Q: What does r2SCAN on HSE06 geometries give for a Rh-on-Ge substitution (Rh_Ge) in rutile germanium dioxide (P4₂/mnm) (charge 0, spin 1/2, about D2h symmetry, nucleus: Ge with 6 O at 1.86 to 1.92 Å, 2.9 Å from the atom with the most spin, mean of 2 alike)?
A: The nuclear quadrupole coupling constant CQ of ⁷³Ge is -20.6 MHz and the atomic spin population (Voronoi partitioning) is -0.001 electrons.